Simulation summary

[DFT-PBE] TaTi (Pm3̄m): average volume per atom = 18 Å³ per atom